DFT results

Calculations on a C atom (bonded to 3 H and O; one of 4 alike) of intact adsorbed Ti(OMe)4 on a-SiO<sub>2</sub> functionalized with OH at 4.1 groups/nm² (at a coverage of 0.69/nm²) with r²SCAN+rVV10 (remark: one small patch, and a learned potential made the glass; the surface is metastable, as it has a lower form) yield an interatomic distance between bonded C and H atoms of 1.09 Å, an interatomic distance between bonded C and O atoms of 1.44 Å and a height above the topmost non-hydrogen atom of the adsorbate-free surface of 1.0 Å.